Calculated properties

## LiSb3O8 (space group No. 14), at 3 GPa
DFT (PBEsol) results
electron effective mass: 0.31 m0

## GaS, two-dimensional crystal
DFT (PBEsol) results
electron effective mass: 0.52 m0

## PbGeSi2O8 (space group No. 5)
DFT (PBE) results
electron effective mass: 0.78 m0

## W4Se7Te (space group Cm), -2.4% biaxial strain in the (100) plane
DFT (LDA) results
remark: doubtful
electron effective mass: 0.39 m0

## WMoO6 (space group P4/n), -2.25% uniaxial strain along [100], other dimensions held
vdW-DF-cx results
remark: doubtful: the result may have an error that comes from the set-up or the analysis
electron effective mass: 0.25 m0

## SrSc2HfO6 (space group No. 44)
optB88-vdW results
electron effective mass: 1.41 m0

## K2Sr2Si2O7 (space group No. 147)
DFT (PBE) results
electron effective mass: 0.51 m0

## ordered Sn0.5Si0.5C (space group No. 186), under uniaxial strain of +1.5% in the [11-20] direction
DFT (PBEsol) results
electron effective mass: 0.36 m0